1. HfSnF8 [P2]: HSE theoretical band-gap energy 6.24 eV